Task: estimate the r2SCAN+rVV10 result for the etch step (*Ge)(*GeH)2Ge• + BCl3(g) → (*Ge)(*GeH)2GeCl + BCl2(g) (the dangling bond taking Cl from BCl3) on H/Ge(110) at a coverage of one H on every top-layer Ge atom (simulation cell of 1.36 nm²).
Answer: Ge-Cl distance at the transition state (a bond that the reaction forms) 2.24 Å and Cl-B distance at the transition state (a bond that the reaction breaks) 2.58 Å

Q: What does HSE06 give for a vacancy of O next to a vacancy of O in monoclinic HfO2 (space group P21/c) (on the O site with 4 Hf neighbours at a mean 2.20 Å and the O site with 3 Hf neighbours at a mean 2.08 Å, net spin 1 μB at charge +1 and 0 μB at charge 0)?
A: The mass-weighted displacement ΔQ between the charge states (+1/0) is 3.01 amu^½ Å and the largest displacement of an atom between the charge states (+1/0) is 0.15 Å.

Task: estimate the binary-encounter-Bethe (BEB) theory on G0W0 levels//ωB97X-D3(BJ) result for gaseous SiCl2(OSiH3) (name: dichloro(siloxo)silicon) (remark: not checked against measurements).
Answer: total electron-impact ionization cross section at 10 eV 0.0777 Å², total electron-impact ionization cross section at 12 eV 0.274 Å², total electron-impact ionization cross section at 15 eV 1.91 Å², total electron-impact ionization cross section at 20 eV 5.58 Å², total electron-impact ionization cross section at 30 eV 10.6 Å² and total electron-impact ionization cross section at 50 eV 14.5 Å²

Q: What does HSE06-D3(BJ)//r2SCAN+rVV10 give for the reaction Hf(OCH3)3* + F* + CH3OH(g) → Hf(OCH3)4* + HF(g) at a top Hf atom (originally bonded to 6 F) on amorphous form of HfF$_4$ (surface area of 1.39 nm² per cell) (remark: not checked against measurements; a state may be metastable; one site of one small amorphous model)?
A: The reaction energy of the ligand's uptake is 0.50 eV.

Task: estimate the r2SCAN on r2SCAN+rVV10 geometries result for a C atom (bonded to O and 2 C, and to Ta of the surface) of intact adsorbed acetylacetone (enol) on clean Ta(110) (surface coverage 0.81 nm⁻²).
Answer: Bader charge of C (ground state) 0.15 e, Bader charge of C (with the core hole, counting its charge) -0.68 e and adsorbate's gain of Bader electrons with the core hole (which overstates the charge transfer) 0.76

Task: estimate the DD-PBE0 on HSE06 geometries result for Li on Al's site next to O on N's site in wurtzite AlN (space group P63mc) (charge 0, spin 1/2, about Cs symmetry, nucleus: Al with 4 N at 1.87 to 1.91 Å, 1.89 Å from the atom with the most spin, mean of 2 alike).
Answer: quadrupole coupling eQVzz/h of ²⁷Al 5.43 MHz and net spin on the atom (in its Voronoi cell) -0.003 electrons

Q: What does r2SCAN+rVV10 give for a gain peak (mostly the symmetric Sn-H stretch of SnH2 bonded to Ge) in the infrared difference spectrum (after less before, reacting groups only, field normal to the surface, 20 cm-1 line width) of the step SnH4(g) → SnH3* + H* (at neighbouring atoms of two dimers in one row (bare Si and bare Ge)) on pristine Si(001)(2×1) (in-plane cell area of 2.4 nm²) (remark: the product may have lower forms)?
A: The harmonic wavenumber is 1870 cm-1.

Q: What does PBEsol ΔSCF on r2SCAN+rVV10 geometries give for a C atom (bonded to 2 H, N and C) of intact adsorbed (3-aminopropyl)triethoxysilane on clean Ru(0001) (surface coverage 0.63 nm⁻²) (remark: not checked against measurements)?
A: The core-level C 1s binding-energy shift (relative to C bonded to 2 H, N and C in gaseous APTES, after adding the adsorbate-free surface's work function) is 0.36 eV.